Simulation summary

K₄IBr₂Cl (No. 74)
functional: r2SCAN+rVV10
first-neighbor distance r(K–Br): 3.22 Å
first-neighbor distance r(K–Cl): 3.24 Å
first-neighbor distance r(K–I): 3.38 Å

Cs₅TlI₆ (No. 12)
functional: r2SCAN+rVV10
atomic volume: 53.8 A^3/atom

NbWPd₆ (No. 25)
functional: r²SCAN
interband contribution to ε2 at 0.5 eV: 42
interband contribution to ε2 at 0.75 eV: 30
interband contribution to ε2 at 1 eV: 25
interband contribution to ε2 at 1.25 eV: 31
interband contribution to ε2 at 1.5 eV: 38
interband contribution to ε2 at 2 eV: 31

Mg₈Pt₂Ge (No. 71)
functional: r²SCAN
first-neighbor distance r(Mg–Pt): 2.72 Å
nearest-neighbour Mg–Mg distance: 2.78 Å
first-neighbor distance r(Mg–Ge): 2.82 Å

LiEu₃SiO₄Cl₃ (No. 53)
functional: r²SCAN
opposite-spin valence band edge below the VBM: 4.46 eV
CBM offset between the two spin channels: 0.39 eV

Hf₂V₃Mo (No. 166)
functional: r²SCAN
E_form: -0.07 eV atom⁻¹

MnRuIrGa (No. 216)
functional: r²SCAN
first-neighbor distance r(Mn–Ir): 2.60 Å
first-neighbor distance r(Mn–Ru): 2.60 Å
first-neighbor distance r(Ru–Ga): 2.60 Å

LiGeSbO₅ (No. 15)
functional: r²SCAN
EFG Vzz (Li): 0.24 ×10²¹ V/m²
quadrupole asymmetry parameter for lithium: 0.48
magnitude of the Li quadrupole coupling constant: 0.234 MHz
position of the highest-frequency peak in the lithium NQR spectrum: 0.122 MHz
EFG Vzz (Ge): 2.72 ×10²¹ V/m²
quadrupole asymmetry parameter for germanium: 0.67

SrAgSn (Pnma)
functional: r²SCAN
mean Sr Bader volume: 20.4 Å³
mean Ag Bader volume: 27.3 Å³
mean Sn Bader volume: 33.9 Å³

Y₂CuAu₃Ga₄ (No. 115)
functional: r²SCAN
ρλ product along the least favorable axis: 15.7 ×10⁻¹⁶ Ω m²

C₁₆H₁₃ClO₃S (No. 2)
functional: r2SCAN+rVV10 shifted to the HSE06 gap
refractive index at 589 nm in a direction 40° from the a axis: 1.69
index of refraction at 50° to the b-axis for a wavelength of 589 nm: 1.82
589 nm refractive index for polarization 41° off the c-axis: 2.02

MgIr₃B (No. 166)
functional: r²SCAN
interband contribution to ε2 at 3 eV: 16
interband contribution to ε2 at 5 eV: 7.3

ScTi₂Pd₉ (No. 123)
functional: r²SCAN
scandium 3d occupation number per atom: 1.7
band center ε_3d − EF of occupied Sc states: -2.67 eV
titanium 3d occupation number per atom: 2.6
band center ε_3d − EF of occupied Ti states: -2.56 eV
palladium 4d occupation number per atom: 9.3
band center ε_4d − EF of occupied Pd states: -3.09 eV

Fr₆SnBr₈ (No. 148)
functional: r2SCAN+rVV10
E_above_hull: 41 meV atom⁻¹
density ρ: 5.18 g/cm3
E_form (SOC): -1.731 eV atom⁻¹

Hf₄Ru₅Ga (No. 123)
functional: r²SCAN
gallium 4p occupation number per atom: 2.1
band center ε_4p − EF of occupied Ga states: -3.59 eV

Sr(VO)2(PO4)2·4H2O (Cc)
functional: r2SCAN+U
EFG Vzz (Sr): 2.35 ×10²¹ V/m²
quadrupole asymmetry parameter for strontium: 0.38
magnitude of the Sr quadrupole coupling constant: 17.4 MHz
position of the highest-frequency peak in the strontium NQR spectrum: 2.86 MHz

Ti₂Rh₃Sn₂ (No. 160)
functional: r²SCAN
magnetic moment: 0.14 μB/atom

Ba₂UO₅ (No. 15)
functional: r²SCAN
E_above_hull: 0.0 meV atom⁻¹
crystal binding energy relative to isolated atoms: 6.34 eV atom⁻¹
density ρ: 6.73 g/cm3
E_form (SOC): -3.405 eV atom⁻¹

Ta₃V₃Pt₂ (No. 155)
functional: r²SCAN
magnitude of the V quadrupole coupling constant: 1.65 MHz
position of the highest-frequency peak in the vanadium NQR spectrum: 0.348 MHz

Fe6AlGe (P4/mmm)
functional: r²SCAN
E_form: -0.10 eV atom⁻¹

C₁₄H₁₃N₃O₇ (No. 2)
functional: r2SCAN+rVV10
effective mass of holes at an angle of 11° to [011]: 4.8 mₑ
effective mass of holes at an angle of 15° to [01−1]: 10 mₑ
mh* (10° from a*): 16 mₑ

MgAu₂Ga (No. 194)
functional: r²SCAN
N(EF) including spin-orbit coupling: 0.22 per eV per atom

Nb₂Fe₃Cu (No. 194)
functional: r²SCAN
Re(ε) at 633 nm: -5.1
imaginary part of the dielectric function at 633 nm: 31

Ti3SnCN (P-3m1)
functional: r²SCAN
CIELAB lightness L*: 76
color coordinate a*: 3
yellowness (b*): 2
CIELAB chroma C*: 4

Cs3Tl2I2Br5 (I4/mmm)
functional: r2SCAN+rVV10
mean Cs Bader volume: 41.6 Å³
mean Tl Bader volume: 23.1 Å³
mean I Bader volume: 60.0 Å³
mean Br Bader volume: 38.8 Å³

Ta2NbB6 (P6/mmm)
functional: r²SCAN
volume-normalized absorption cross section of a small nanosphere in water (400–700 nm): 18 μm²/μm³
volume-normalized absorption cross section of a small nanosphere in water (700–1350 nm): 2.5 μm²/μm³

Cs3HgCd2Br9 (P-3m1)
functional: r2SCAN+rVV10
atomic volume: 33.5 A^3/atom

La₂CuBi₄ (No. 115)
functional: r2SCAN+rVV10
reflection dip wavelength λ_dip: 580 nm
dip reflectivity R_dip: 41 %

Ba₃GeO (No. 221)
functional: r2SCAN+rVV10
G: 29.0 GPa
E: 71.4 GPa
Poisson's coefficient ν: 0.23
density ρ: 5.45 g/cm3
B: 44.3 GPa
universal elastic anisotropy (AU): 0.07

CuSiF₆·4H₂O (No. 14)
functional: r2SCAN+rVV10
elastic constant C46: -0.8 GPa

KAmPO4 (Pnma)
functional: r²SCAN
highest spin moment in any atom-centred sphere: 6.36 Bohr magnetons
energy of the most stable non-altermagnetic spin configuration with respect to the most stable altermagnetic one: -0.5 meV per magnetic atom

Na4GeO4 (P-1)
functional: r²SCAN
first-neighbor distance r(Ge–O): 1.75 Å
first-neighbor distance r(Na–O): 2.27 Å